Simulation summary

| crystal | symmetry | case | functional | remark | result |
|---|---|---|---|---|---|
| the reaction Ir(EtCp)(cod)* → Ir(cod)* + (EtCp)* on Ir(211) precovered with 1.1 (EtCp) per nm² | - | 1.82 nm² cell, cod: 1,5-cyclooctadiene | rev-vdW-DF2 | this method missed its lab check on clean surfaces' barriers; the layer rearranges into a higher form than its reference, and a lower one may exist; an adsorbate's ring lies on the surface, and has nearly left its metal; the barrier may be far too high, as the path may not begin at the reactant's lowest pose; the search may have missed a lower arrangement of the layer; the path may rise further; only an estimate, as no saddle converged | activation barrier from the adsorbed reactant 3.20 eV |
| monoclinic ZrO2 | P21/c | Nb on Zr's site next to Sr on Zr's site, charge -2, spin 1/2, about C1 symmetry, nucleus: Nb with 7 O at 1.94 to 2.29 Å, part of the defect and with the most spin | hybrid DFT (HSE06) | transition-metal guests' couplings missed their lab check; much of the isotropic part may be the PAW potential's error; the PAW potential put a test molecule's isotropic part far off; the orbital term is left out, and may be large | principal ⁹³Nb hyperfine value (smallest in size) -113 MHz; principal ⁹³Nb hyperfine value (middle in size) -202 MHz; principal ⁹³Nb hyperfine value (largest in size) -457 MHz; core-polarization part of the isotropic ⁹³Nb hyperfine coupling -47.5 MHz |
| Mo(110), with half a layer of O in threefold hollows (2×1) | - | O atom (in C9H21O3Ti; bonded to C and Ti, and to Mo of the surface) of reacted Ti(OiPr)4 (split into C9H21O3Ti (on Mo and O) and C3H7O (on Mo)), coverage 0.55 per nm² | RPBE ΔSCF on r²SCAN+rVV10 geometries | not checked against measurements; other products may be lower | core-level O 1s binding-energy shift (relative to O bonded to C and Ti in gaseous Ti(OiPr)4, after adding the adsorbate-free surface's work function) -0.10 eV |
| beta-Ga2O3 | C2/m, No. 12 | nearest-neighbor H_i–C_O pair, 3-fold Ga-coordinated O site, mean distance 1.91 Å, total magnetic moment 0 μB for q = +1 and 1 μB for q = 0, metastable configuration for q = +1 | hybrid DFT (HSE06) | a lower electronic state was found; one charge is never the lowest (negative U); one vibration describes it poorly; such values missed their lab check | Huang Rhys factor (charge +1, from the geometry of charge 0) 31; effective phonon energy (charge +1, along the +1/0 configuration coordinate) 82 meV; effective phonon energy (charge 0, along the +1/0 configuration coordinate) 62 meV |
| nitrided SiO2 layer on the basal faces of 4H-SiC | - | C atom (bonded to 3 Si at 1.79 to 1.83 Å; 0.0 Å from the defect's centre; 0.9 Å into the 4H-SiC from the interface at the C face (000-1) of 4H-SiC) at a C dangling bond (backed by three Si) (charge -1; 0.9 Å into the 4H-SiC from the interface at the C face (000-1) of 4H-SiC) in a stack | PBEsol ΔSCF on HSE06 geometries | atoms' shifts narrowly missed their lab check; one small model of the interface | core-level C 1s binding-energy shift (relative to the same atom without the defect) -2.09 eV; initial-state part of the C 1s shift (relative to the same atom without the defect) -1.67 eV; final-state (screening) part of the C 1s shift (relative to the same atom without the defect) -0.42 eV |
| (101) face of alpha-cristobalite SiO2 carrying 4.9 hydroxyls per square nanometre as single silanols | - | O atom (in Cl2HO3Si; bonded to H and O; accepting an H bond from O, donating an H bond to O) of the adsorbed product of the step O-SiHCl2* + O3 → O-SiCl2(OOOH)* (earlier: SiHCl3 binds at O-H and loses Cl as HCl), adsorbed at a surface density of 0.61 × 10¹⁴ per cm² | r²SCAN ΔSCF on r²SCAN+rVV10 geometries | not checked against measurements; the product may have lower forms | initial-state part of the O 1s shift (relative to O bonded to O in gaseous O3) -0.82 eV |
| NbB2 | P6/mmm | Au migration by the vacancy mechanism, on Nb's site, paired with a vacancy of Nb | PBEsol on r²SCAN geometries | not checked against measurements | solute-vacancy binding energy (positive if they attract) 0.80 eV |
| Ir(111)/bcc Ta(110) CSL heterointerface containing Co | - | one solute atom per 0.77 nm², with Ta strained 0.8% and -1.3% to fit a 6:5 surface-cell match at 19.5° rotation | DFT (r2SCAN) | this method missed its lab check; an idealized interface, with no sites tried inside the Ta; the conductor would break within itself first | Rice-Wang change in the work of separation per solute atom (negative if embrittling) (solute on the Ir fracture surface) -0.22 eV; change in the work of separation per area (solute on the Ir fracture surface) -0.05 J/m² |
| PbTiO3(001) slab in the tetragonal P4mm phase between two O-terminated IrO2(110) contacts held at equal potential | - | 11 cation planes thick, ending in PbO, rutile IrO2 strained to fit the film, single domain | r²SCAN+rVV10 | not checked against measurements; an electrode reconstructed; an interface reacted | out-of-plane zero-field polarization of the structure in the film's middle 85.5 μC/cm²; electric displacement field in the film's middle 84.4 μC/cm²; out-of-plane strain in the film's middle (relative to the bulk at the same in-plane lattice) -0.8 % |
| gas-phase dissociative ionization e⁻ + HfCpBr2 → HfBr2⁺ + Cp + 2 e⁻ | - | - | CCSD(T)//ωB97X-D3(BJ) | not checked against measurements | thermochemical threshold energy at 0 K 12.20 eV |
| free-standing ZrO2 slab (parent phase: monoclinic P21/c, orientation: (-111), cation layers: 6) | - | bare slab, 2 La_Zr + 1 V_O per 44 Å² cell, La in the 2nd cation layer | r²SCAN on r²SCAN+rVV10 geometries | the same calculation in r2SCAN+rVV10 missed its lab check; includes a move of the O vacancy to the surface | segregation energy from the film's middle (negative if favorable) -0.344 eV per La |
| amorphous In2O3 | - | O atom (bonded to 4 In at 2.09 to 2.27 Å) (the lower in coupling of 2 such), defect-free, quenched sample 7 | DFT (r2SCAN) | such values missed their lab check; a learned potential made the glass | quadrupole coupling C_Q of ¹⁷O -1.91 MHz; field-gradient asymmetry η 0.43 |
| 4H-SiC | - | nearest-neighbor Si_C–Si_C pair, polytype 4H, total charge Q = +1, local symmetry Cs | DFT (r2SCAN) | - | mean distance from Si to 4 Si neighbours (for the defect's Si) 2.177 Å; net spin moment 1 μB |
| the gas-phase dissociative electron attachment e⁻ + AsCl2(OtBu) → AsCl2⁻ + OtBu | - | - | CCSD(T)//ωB97X-D3(BJ) | not checked against measurements; a ground state's spin is unsure | thermochemical threshold energy at 0 K 1.46 eV |
| Pca2₁ HfO2 with an uncompensated oxygen-vacancy concentration of 1.56% of the O sublattice | - | (001) film, 0% biaxial strain, Hf32O63 supercell, uniform polarization reversal via the tetragonal phase | DFT (r2SCAN) | not checked against measurements | energy of the reversed state relative to the start, with the dopants left in place 0.0 meV per formula unit; spontaneous polarization (half the charge switched along c) 52.7 μC/cm² |
| amorphous indium gallium oxide with an atomic In:Ga ratio of 2:1 | - | O atom (bonded to 2 In and 1 Ga; 3.65 Å from the defect) at an O vacancy (charge 0; the missing O was bonded to 2 In and 1 Ga; nearest metals In at 1.9 Å, In at 2.1 Å, Ga at 2.2 Å, In at 3.6 Å and In at 3.6 Å) | HSE06 on r²SCAN geometries | such values missed their lab check; a learned potential made the glass; it may ionize in a larger cell | quadrupole coupling C_Q of ¹⁷O 4.62 MHz |